Computed values

Crystal & Space group & Case & Method & Remark & Change in relaxed ideal work of fracture per P atom (energy at the new surface minus that in the bulk, negative if embrittling) [eV] & Relative change in relaxed cleavage energy compared with the pristine crystal [%] \\
\hline
iridium (Ir) & Fm3̄m, #225 & (111) cleavage through a layer of substitutional P on Ir sites, phosphorus sheet concentration 3.91/nm², equivalent to 1 in every 4 primitive planar cells, neutral supercell, split at an interlayer distance of 2.22 Å & RPBE on rescaled r2SCAN geometries & the same calculation in r2SCAN missed its lab check & -1.28 & -18.9 \\